{"compound": "MoRh2Cu", "space_group": "No. 11", "method": "r²SCAN", "formation energy [eV atom⁻¹]": -0.17}
{"compound": "Ta4Nb2Mn7H3", "space_group": "No. 155", "system": "double counting: fixed, bands: r2scan, kelvin: 600", "method": "r2SCAN+DMFT at 600 K with a fixed double counting, paramagnetic", "DMFT-calculated electronic gap of the paramagnet [eV]": 0.0, "maximum single-axis long-lived local moment of the paramagnetic phase from DMFT [μ_B]": 1.11}
{"compound": "BaSrZr2O6", "space_group": "No. 65", "method": "HSE", "theoretical minimum direct band gap [eV]": 4.99, "theoretical band gap in the presence of spin-orbit coupling [eV]": 4.71, "crystallographic density Dx [g/cc]": 5.82, "energy relative to the most stable decomposition products [meV per atom]": 20}
{"compound": "Mn2Fe5GaN8", "space_group": "No. 119", "method": "r²SCAN", "energy relative to the most stable decomposition products [meV per atom]": 78, "electronic density of states at the Fermi level N(EF) [per eV per atom]": 0.26}
{"compound": "CoNi", "space_group": "No. 187", "method": "r²SCAN", "formation energy [eV atom⁻¹]": 0.01}
{"compound": "KLi2AlSi4O10F2", "space_group": "C2", "system": "(001) surface", "method": "r2SCAN+rVV10", "E_surf [J m⁻²]": 0.36}
{"compound": "Zr3Co2Pd2Sn3", "space_group": "I-4m2", "method": "r²SCAN", "crystallographic density Dx [g/cc]": 8.36, "energy relative to the most stable decomposition products [meV per atom]": 45, "cohesive energy [eV atom⁻¹]": 5.08, "electronic density of states at the Fermi level N(EF) [per eV per atom]": 0.17}
{"compound": "half-Heusler TiIrSb", "method": "r²SCAN", "crystallographic density Dx [g/cc]": 10.40, "cohesive energy [eV atom⁻¹]": 5.72}
{"compound": "CuCoO2", "space_group": "No. 194", "method": "r2SCAN+U", "compression modulus [GPa]": 201}
{"compound": "LiBaRuF6", "space_group": "No. 14", "method": "r²SCAN", "remark": "the magnetic order is undecided", "net magnetization [μB per atom]": 0.11}
{"compound": "CoTe2", "space_group": "Pbca", "system": "(001) surface", "method": "r2SCAN+rVV10", "E_surf [J m⁻²]": 0.57}
{"compound": "Cu2Sn3SiN4", "space_group": "No. 113", "method": "r2SCAN+rVV10", "formation energy [eV atom⁻¹]": -0.21}
{"compound": "GeSi2O2", "space_group": "No. 1", "method": "r²SCAN", "mean atomic volume [A^3/atom]": 17.1}
{"compound": "Cr5O12", "space_group": "No. 60", "method": "r2SCAN+U", "maximum on-site magnetic moment [μ_B]": 2.27, "spontaneous magnetization [T]": 0.00, "FM stabilisation energy against the most favourable competing order [meV per magnetic atom]": -20}
{"compound": "Sc2ReOs4IrB2", "space_group": "No. 127", "method": "r²SCAN", "compression modulus [GPa]": 296}
{"compound": "YF3", "space_group": "Cmcm", "method": "the RPA on the bulk modulus (on r2SCAN's orbitals)", "bulk modulus in the random-phase approximation [GPa]": 121}